DFT results

Ca3H5Cl (Cmcm) by r²SCAN => H 1s PDOS per atom integrated over occupied states 1.7, band center ε_1s − E_VBM of occupied H states -2.58 eV, Cl 3p PDOS per atom integrated over occupied states 5.8, band center ε_3p − E_VBM of occupied Cl states -4.74 eV
Ba(H2PO2)2 (Ccce) by r2SCAN+rVV10 => O 2p PDOS per atom integrated over occupied states 5.1, band center ε_2p − E_VBM of occupied O states -2.18 eV